{"formula": "Ag26W7O34", "sg": "P2", "xc": "HSE06", "ΔHf [eV atom⁻¹]": -0.92}
{"formula": "Si3B4", "sg": "Pm", "xc": "r2SCAN", "ΔHf [eV atom⁻¹]": 0.10}
{"formula": "Mn2Co4Si", "sg": "R-3m", "xc": "r2SCAN", "ΔHf [eV atom⁻¹]": -0.10}
{"formula": "LaMnSiO5", "sg": "C2/c", "xc": "r2SCAN", "ΔHf [eV atom⁻¹]": -3.05}
{"formula": "Sc3GaN4", "sg": "Pmn2_1", "xc": "r2SCAN", "ΔHf [eV atom⁻¹]": -1.73}
{"formula": "Ru2AgGe", "sg": "P-1", "xc": "r2SCAN", "ΔHf [eV atom⁻¹]": -0.04}
{"formula": "CoRhSbAs3", "sg": "P2_1/c", "case": "spin-paired calculation", "xc": "r2SCAN+rVV10", "ΔHf [eV atom⁻¹]": -0.38}
{"formula": "Sc4Ni2In3Si", "sg": "P-62m", "xc": "r2SCAN", "ΔHf [eV atom⁻¹]": -0.55}
{"formula": "ZnIn2SiN4", "sg": "P2_1", "xc": "r2SCAN", "ΔHf [eV atom⁻¹]": -0.45}
{"formula": "Cs5Au5HgBi4", "sg": "P2/c", "xc": "r2SCAN", "ΔHf [eV atom⁻¹]": -0.41}
{"formula": "BaV3NS4", "sg": "Pm", "xc": "r2SCAN", "ΔHf [eV atom⁻¹]": -1.42}
{"formula": "Ba2MgMn3N4", "sg": "P-6m2", "xc": "r2SCAN", "ΔHf [eV atom⁻¹]": -0.50}
{"formula": "SnTeS4", "sg": "P-3m1", "xc": "r2SCAN+rVV10", "ΔHf [eV atom⁻¹]": -0.21}
{"formula": "Zr5GaBi", "sg": "C2/m", "xc": "r2SCAN", "ΔHf [eV atom⁻¹]": -0.35}
{"formula": "BaNiC2", "sg": "P4/mmm", "xc": "PBEsol", "ΔHf [eV atom⁻¹]": 0.02}
{"formula": "Ru2CuSn", "sg": "P3", "xc": "r2SCAN", "ΔHf [eV atom⁻¹]": 0.02}